[r²SCAN] CuRh2Pr2 (C2/c), (31-1) surface: work function = 3.14 eV